With PBEsol, we obtain for ZnInAlSe$_{3}$S (P1, No. 1) a volume of 24.4 Å3/atom.